| compound | symmetry | case | theory | result |
|---|---|---|---|---|
| orthorhombic BaZn2Si | Cmcm | - | PET-OMat-S (machine-learned potential) | Debye temperature ΘD from the average sound velocity 217.1 K |
| trigonal Ga2AlAs2Bi | P3m1 | with the lattice vectors of Ga2AlAs2Sb | PET-OMAD-S (machine-learned potential) | B0 62 GPa |